Computed values

Experiment gives unstrained AgCl (halite type, Fm-3m) a density of 5.55 g/cm³ (X-ray density). When rock-salt AgCl [Fm-3m, #225] (under biaxial strain of +1.5% in the (110) plane) is calculated with PBE, the theoretical density is 5.360 g/cm3, the average nearest-neighbor distance is 2.794 angstrom, the shortest bond length from Ag to its first coordination sphere is 2.794 angstrom, the first-shell Ag bond distance (max.) is 2.845 angstrom and the perpendicular strain ε⊥ along the (110) normal is -2.136 %. We ran PBE on WMoIr3Al7 [P312, #149] and found that its theoretical density is 9.677 g/cm3, its average nearest-neighbor distance is 2.651 angstrom, its lattice parameter along the a axis is 4.953 angstrom, its c-axis length is 8.443 angstrom and its avg. NN distance at the Ir site (12 neighbors) is 2.763 angstrom. When NiCoB2 [Pmn2_1, #31] is calculated with PBEsol, the theoretical density is 7.473 g/cm3, the average nearest-neighbor distance is 1.945 angstrom, the lattice parameter along the a axis is 2.975 angstrom, the b-axis lattice constant is 5.355 angstrom, the c-axis length is 3.885 angstrom and the avg. NN distance at the Ni site (7 neighbors) is 2.141 angstrom. When cubic Sr2NiMoO6 (under biaxial strain of +1% in the (001) plane) is calculated with PBEsol, the theoretical density is 5.860 g/cm3, the average nearest-neighbor distance is 2.089 angstrom, the shortest bond length from Sr to its first coordination sphere is 2.766 angstrom, the first-shell Sr bond distance (max.) is 2.790 angstrom and the perpendicular strain ε⊥ along the (001) normal is -0.796 %. When Sn2Sb2O5 [P-3m1] is calculated with rev-vdW-DF2, the theoretical density is 6.445 g/cm3, the average nearest-neighbor distance is 2.373 angstrom, the lattice parameter along the a axis is 3.555 angstrom, the c-axis length is 13.21 angstrom and the avg. NN distance at the Sn site (6 neighbors) is 2.514 angstrom. We ran PBEsol on YAlSe3 [P6_3/mmc, #194] and found that its theoretical density is 4.663 g/cm3, its average nearest-neighbor distance is 2.574 angstrom, its lattice parameter along the a axis is 4.265 angstrom, its c-axis length is 15.95 angstrom and its closest interatomic contact involving aluminum is 2.462 angstrom. We ran PBEsol on Ti2Mo4Co7 [R3m, #160] and found that its theoretical density is 9.270 g/cm3, its average nearest-neighbor distance is 2.441 angstrom, its lattice parameter along the a axis is 4.700 angstrom, its c-axis length is 25.06 angstrom and its average distance from the Ti site to its first coordination shell is 2.770 angstrom. When Ba2MnMoO6 [Fm-3m, #225] (under biaxial strain of +3% in the (001) plane) is calculated with PBEsol, the theoretical density is 6.487 g/cm3, the average nearest-neighbor distance is 2.131 angstrom, the shortest bond length from Mn to its first coordination sphere is 1.963 angstrom, the first-shell Mn bond distance (max.) is 2.178 angstrom and the perpendicular strain ε⊥ along the (001) normal is -2.506 %. Experimentally, LaCo5 (P6/mmm) has a density of 8.03 g/cm³ (X-ray density) and a = 5.105, c = 3.966 Å. We ran PBEsol on CaCu5-type LaCo5 and found that its theoretical density is 8.720 g/cm3, its average nearest-neighbor distance is 2.494 angstrom, its lattice parameter along the a axis is 4.928 angstrom, its c-axis length is 3.926 angstrom and its average distance from the Co site to its first coordination shell is 2.437 angstrom. When CuMgS2 [C2/m, #12] is calculated with PBEsol, the theoretical density is 3.734 g/cm3, the average nearest-neighbor distance is 2.362 angstrom, the lattice parameter along the a axis is 6.890 angstrom, the b-axis lattice constant is 3.401 angstrom, the c-axis length is 5.973 angstrom and the angle β between the conventional lattice vectors a and c is 105.1 °. We ran PBE on Tl2Pb2CuO6 [I4/mmm, #139] and found that its theoretical density is 9.547 g/cm3, its average nearest-neighbor distance is 2.117 angstrom, its lattice parameter along the a axis is 3.831 angstrom, its c-axis length is 23.29 angstrom and its avg. NN distance at the Pb site (13 neighbors) is 2.920 angstrom. We ran PBE on PdCoSi2 [Pmc2_1, #26] and found that its theoretical density is 6.918 g/cm3, its average nearest-neighbor distance is 2.320 angstrom, its lattice parameter along the a axis is 3.258 angstrom, its b-axis lattice constant is 6.063 angstrom, its c-axis length is 5.383 angstrom and its avg. NN distance at the Co site (10 neighbors) is 2.522 angstrom.